| Compound | Space group | Case | Functional | Remark | Result |
|---|---|---|---|---|---|
| the aqueous cleavage of the Si-Br bond of Si(SiH3)3-Br (a cluster model of silicon after a halogen's etch) by OH⁻ | - | 3 further explicit waters, etchant at 1 mol/L, direct path with no adduct | ωB97M-V/SMD//B3LYP-D4 | this method missed its lab check; rough, as its top isn't a saddle | gas-phase electronic contribution to ΔG‡ at 25 °C -57.4 kJ/mol; continuum solvation contribution to the Gibbs energy of activation at 25 °C 30.0 kJ/mol; zero-point component ΔE_ZPE of the Gibbs activation energy at 25 °C 10.5 kJ/mol; thermal enthalpy component of the free energy barrier at 25 °C -0.7 kJ/mol; entropic contribution (−TΔS‡) to the Gibbs free energy of activation at 25 °C 56.1 kJ/mol |
| β-Si3N4 | P63/m | Ti on Si's site next to a vacancy of N, charge 0, spin 1/2, on the N site with 3 Si at a mean 1.73 Å, about Cs symmetry, nucleus: Si with 4 N at 1.71 to 1.74 Å, 3.17 Å from the atom with the most spin, mean of 2 alike | HSE06 | the isotropic part lacks core polarization | ²⁹Si HFC Axx (principal value of smallest magnitude) -7.59 MHz; intermediate-magnitude principal value of the ²⁹Si hyperfine tensor -7.64 MHz; ²⁹Si HF tensor principal value Aii (largest in magnitude) -8.91 MHz |
| gas-phase reaction IrCp(chd) + NH3 → Ir(NH2)(chd) + CpH | - | chd: 1,3-cyclohexadiene | PBE0-D3(BJ) | not checked against measurements | molar enthalpy of reaction, Δ_rH_m, at 298 K 190.4 kJ/mol; reaction entropy change at 298 K, 1 bar 41 J/(mol K) |
| HBr-treated ZnO(10-10) (wurtzite, bare before treatment, 1.5 molecules adsorbed per nm²) | - | removal of one surface atom as H2O(g), cell area 1.34 nm² | rev-vdW-DF2//r²SCAN+rVV10 | not checked against measurements; an upper bound | energy cost of removal at the easiest site found, with any ligands abstracted from the surface 3.41 eV |
| α-cristobalite SiO2(101) with 4.9 single silanols per nm² | - | etch step (*O)2SiF2 + CHF3(g) → (*O)SiF3 + *OCHF2 (CHF3 breaking the Si-O back bond; once the site has reacted with 1 HF), 1.63 nm² cell | transition-state theory on RPBE//r²SCAN+rVV10 | r2SCAN+rVV10 missed its lab check on barriers | common logarithm of the rate in s⁻¹ per empty site for crossing the barrier from the gas at 1 Torr and 25 °C -46.3; common logarithm of the rate in s⁻¹ per empty site for crossing the barrier from the gas at 1 Torr and 250 °C -25.8; common logarithm of the rate in s⁻¹ per empty site for crossing the barrier from the gas at 1 Torr and 600 °C -14.7 |
| Si2N2O | Cmc21 | F on O's site next to a vacancy of O, charge +1, atom: F with 2 Si at 1.78 to 1.79 Å, part of the defect | r²SCAN ΔSCF | such values missed their lab check, which had only other elements | F 1s core-level shift with respect to F_O in the +1 charge state -0.03 eV; F 1s BE shift due to initial-state effects, relative to the F-on-O defect at q = +1 -0.03 eV; F 1s XPS shift due to final-state effects (referenced to fluorine substituting for oxygen in the +1 charge state) 0.00 eV |
| pristine Mo(110) | - | Cl atom (bonded to 3 Mo of the surface) of reacted HfCp2Cl2 (split into C10H9ClHf (on Mo), H (on Mo) and Cl (on Mo)), 0.89 nm⁻² coverage | r²SCAN ΔSCF on r²SCAN+rVV10 geometries | not checked against measurements; other products may be lower | core-level Cl 2p3/2 binding-energy shift (relative to Cl bonded to Hf in gaseous HfCp2Cl2, after adding the adsorbate-free surface's work function) -0.20 eV; initial-state part of the Cl 2p3/2 shift (relative to Cl bonded to Hf in gaseous HfCp2Cl2, after adding the adsorbate-free surface's work function) 2.44 eV; final-state (screening) part of the Cl 2p3/2 shift (relative to Cl bonded to Hf in gaseous HfCp2Cl2, after adding the adsorbate-free surface's work function) -2.64 eV |
| [HfCl4(OH)2]2- in aqueous media | - | geometry: octahedral, multiplicity: 1 | B3LYP-D4/C-PCM with no outer waters | - | shortest Hf–Cl bond distance 2.549 Å; Hf–Cl bond length (max) 2.581 Å; Hf–O(hydroxo) bond length 2.013 Å |
| pristine W(110) | - | surface W atom (bonded to H and 10 W; level with the adsorbate-free surface's top heavy atom; one of 2 alike) beside reacted HBr (split into Br (on W) and H (on W)), 0.88 nm⁻² coverage | r²SCAN ΔSCF on r²SCAN+rVV10 geometries | its lab check passed, but had no case like this; other products may be lower | EB(W 4f7/2) (EF = 0, calibrated to one experimental line) 31.20 eV; binding energy offset of the tungsten 4f7/2 photoemission peak from the substrate's own peak -0.19 eV; initial-state component of the W 4f7/2 binding energy shift with respect to the substrate line -0.06 eV; final-state term of ΔEB(W 4f7/2) relative to the substrate peak -0.13 eV |
| monoclinic Ga2O3 | - | substitutional germanium on the gallium site paired with interstitial hydrogen, most stable geometry for each charge state | r²SCAN | the pair may not be bound; not checked against measurements | lowest eigenvalue of the elastic dipole tensor in charge state +2, with the Fermi level at the VBM (positive for lattice expansion) -1.4 eV; elastic dipole tensor, middle principal component, q = +2, EF at VBM, positive if the defect expands the lattice 2.7 eV; largest principal value of the elastic dipole tensor in charge state +2 with the Fermi level at the VBM (positive for lattice expansion) 4.5 eV |
| GaAs (F-43m) with a substitutional zinc concentration of 1.4×10²¹ cm⁻³ (6.25% of the gallium sublattice) | - | neutral dopants in a periodic supercell, undoped r2SCAN lattice parameters | r²SCAN | not checked against measurements | theoretical band gap change due to dopant-induced lattice strain alone 0.018 eV |
| half-Heusler NiZnSb | - | - | r²SCAN | not checked against measurements | percentage Sb s character of the projected density of states at the Fermi level 3 %; PDOS_Sb-p(EF)/ΣPDOS(EF) 42 % |
| Al at the (11-23)[1-100] symmetric tilt grain boundary in hcp Ru | - | 1.21 solute atoms per nm² | RPBE | the same calculation in r2SCAN missed its lab check | lowest segregation energy E_seg,min with respect to the most stable solute site in bulk Ru (negative if bound) -0.75 eV |
| 4H-SiC | - | substitutional hydrogen on the carbon site, 4H polytype, H displaced from the quasi-cubic C site, q = +1 | PBEsol (partly with r²SCAN force constants) + T-matrix | not checked against measurements; the defect's scattering is probably a little low; a weak resonance can come from the cell's size; from a small supercell, whose images affect the defect strongly; rough, as an atom is too loosely held to be harmonic | phonon frequency at the scattering resonance 3.5 THz |
| subsurface interstitial H under the Si-terminated NiSi2(111) surface | - | the most weakly bound atom of an adsorbed layer of 9.8 H atoms/nm² (5 per cell), with the others left on the surface, most stable site 2.58 to 5.16 Å deep | BEEF-vdW on rescaled rev-vdW-DF2 geometries | the same calculation in rev-vdW-DF2 missed its lab check on pure metals | ΔE relative to on-surface H 1.49 eV |
| an extra Li atom in amorphous AlN | - | Fermi level at mid-gap | PBEsol on r²SCAN geometries | not checked against measurements; a learned potential made the glass | thermodynamically stable charge state 1 e |
| single hydrogen atom at an oxygen vacancy site in amorphous In-Ga-Zn oxide, cation ratio In:Ga:Zn = 3:2:1 | - | +1 charge state, H–Zn and H–Ga bond lengths 1.64 and 1.72 Å, shortest H···O distance 2.50 Å | r²SCAN | a learned potential made the glass; this method's wavenumbers just missed their lab check | frequency of the highest harmonic H mode 1701 cm-1; net atomic charge of H from Bader analysis -0.45 e |
| gaseous ZnMe(SH) | - | name: methyl(sulfanyl)zinc | ωB97X-D3(BJ) | - | ZPE correction 1.212 eV; lowest normal-mode frequency (harmonic) 52 cm-1; largest harmonic wavenumber 3146 cm-1 |
| vacancy-compensated Ga-doped Pca2₁ ZrO2, Ga on 6.25% of cation sites and vacancies on 1.56% of O sites | - | (001) film, εxx = εyy = +1%, single SQS cell (Zr30Ga2O63) | LDA | not checked against measurements | average clamped static dielectric constant 28.8; through-thickness static dielectric constant at fixed strain 35.5; mean optical dielectric constant 5.42; static dielectric tensor component ε11 at fixed strain, with 1 along the long axis a 21.8; constant-strain static dielectric constant, b-axis component 29.1; static relative permittivity εr along the polar c-axis at constant strain 35.5 |
| Mo(CO)6 adsorption complex on Si0.5Ge0.5(100)-(2x1) at an hydrogen coverage of one atom per dimer atom | - | not dissociated, surface concentration 0.82E14 cm-2 | r²SCAN+rVV10 | one random arrangement of the alloy | min. nonbonded d(Mo···H), Mo in adsorbate, H in surface 3.54 Å |
| In-Zn-O in the amorphous phase (In:Zn at. ratio 2:1) | - | O atom (bonded to 3 In and 1 Zn; 3.46 Å from the defect) at interstitial H (charge +1; as a hydroxyl; nearest metals In at 2.4 Å, In at 2.7 Å, In at 2.8 Å, In at 2.9 Å and In at 3.3 Å) | HSE06 on r²SCAN geometries | such values missed their lab check; a learned potential made the glass | ¹⁷O C_Q -1.69 MHz |
| CuAu-type InGaAs2 | - | substitutional yttrium on the gallium site, 0 charge state, (001) monolayer superlattice of In and Ga planes approximating the largely random alloy | r²SCAN | such values missed their lab check; one k-point can split like atoms by about 0.3 eV | initial-state As 3d core-level shift (CLS) in binding energy vs. pristine bulk, mean over 4 atoms 2.7 Å from the defect centre -0.45 eV |
| sublimation Zn2(C5H15N2Si)2(Et)2(s) → Zn2(C5H15N2Si)2(Et)2(g) (C5H15N2Si has SMILES CN(C)[N-][Si](C)(C)C) | - | molecular crystal, space group P-1, 1 formula unit per primitive cell, an ordered model of a disordered crystal | r²SCAN-D4//rev-vdW-DF2 | the same calculation in rev-vdW-DF2 missed its lab check on differences between like compounds | electronic energy change on sublimation (no vibrational terms) 115.6 kJ/mol; sublimation enthalpy at 298 K from the static energy with a −2RT correction 110.6 kJ/mol; D4 dispersion correction to the static sublimation energy 79.5 kJ/mol |
| AlCl3 adsorption complex on clean Rh(111) | - | coverage 1.01 per nm², reacted: split into AlCl2 (on Rh) and Cl (on Rh), 1 Al-Cl bond opened | rev-vdW-DF2 | the same calculation in r2SCAN+rVV10 missed its lab check; counts from the monomer, though the vapour can be largely dimers; other products may be lower | energy change on reactive adsorption of the gas-phase molecule (negative if exothermic) -2.28 eV |